Calculations on a pair made of substitutional N and substitutional Ge in cubic diamond (C) (charge 0, spin 1/2, about Cs symmetry, nucleus: C with 3 C at 1.49 Å, with the most spin) with r²SCAN on HSE06 geometries (remark: in a test radical the isotropic part was over 25% off the all-electron value) yield an isotropic HFCC for ¹³C of 218 MHz and an axial component b of the carbon-13 hyperfine tensor (A∥ = a + 2b) of 70.7 MHz. With HSE06, we obtain for a pair made of a vanadium-for-Si substitution and a P-for-C substitution in 4H-CSi (4H polytype, charge +1, spin 1/2, on the quasi-cubic site of C and the quasi-cubic site of Si, about Cs symmetry, nucleus: C with 3 Si at 1.87 to 1.91 Å and 1 V at 1.89 Å, 1.89 Å from the atom with the most spin) an isotropic HFCC for ¹³C of -18.4 MHz, an axial component b of the carbon-13 hyperfine tensor (A∥ = a + 2b) of -2.35 MHz, a local spin population from Voronoi analysis of -0.049 electrons, a s contribution to the site's PAW-sphere spin magnetisation of -0.004 electrons and a p-orbital spin population in the atom's PAW sphere of -0.034 electrons. Calculations on a pair made of a Si-for-Al substitution and a C-for-Al substitution in α-Al<sub>2</sub>O<sub>3</sub> (charge +1, spin 1/2, about C3 symmetry, nucleus: C with 3 O at 1.39 Å, part of the defect and with the most spin) with r²SCAN on HSE06 geometries (remark: in a test radical the isotropic part was over 25% off the all-electron value) yield an isotropic HFCC for ¹³C of 439 MHz and an axial component b of the carbon-13 hyperfine tensor (A∥ = a + 2b) of 83.9 MHz. With HSE06, we obtain for a pair made of a Ca-for-Hf substitution and a C-for-O substitution in monoclinic HfO<sub>2</sub> (charge 0, spin 1, on the O site with 3 Hf at a mean 2.08 Å, about C1 symmetry, nucleus: C with 1 O at 1.33 Å, 3 Hf at 2.34 to 2.75 Å and 1 Ca at 2.42 Å, part of the defect and with the most spin) an isotropic HFCC for ¹³C of 60.4 MHz, an axial component b of the carbon-13 hyperfine tensor (A∥ = a + 2b) of -31.9 MHz, a local spin population from Voronoi analysis of 1.251 electrons, a s contribution to the site's PAW-sphere spin magnetisation of 0.039 electrons and a p-orbital spin population in the atom's PAW sphere of 0.631 electrons.